compound & symmetry & system & theory & distance between C and its nearest neighbor S in the +4 charge state [angstrom] & distance between C and its nearest neighbor S in the +3 charge state [angstrom] & distance between C and its nearest neighbor S in the +1 charge state [angstrom] & distance between C and its nearest neighbor S in the 0 charge state [angstrom] \\
\hline
wurtzite CdS & P6$_3$mc, #186 & C interstitial (C$_\text{i}$) & HSE06 hybrid DFT & 1.71 & 1.75 & 1.59 & 1.66 \\